Simulation summary

Task: estimate the PBEsol result for B2FeNi3 (space group Fmm2, No. 42) (remark: not the ground state).
Answer: net magnetic moment μ 0.30 μB per atom

Task: estimate the PBE+D3 result for the (100) face of AlGa2P3 (space group Imm2, No. 44) (11.7 Å film) (remark: doubtful: it includes the strain energy of another functional's geometry).
Answer: E_surf 0.99 J/m²

Q: What does r2SCAN give for the (001) face of O4RuW (space group P-42_1m, No. 113) (17.0 Å film)?
A: The E_surf is 1.79 J/m².

Q: What does r2SCAN give for a freestanding sheet of GeO2Sn (remark: doubtful: the cell and its end members may not have kept one structure)?
A: The alloy formation energy referenced to the corresponding SnO and GeO sheets is -10.22 meV atom⁻¹.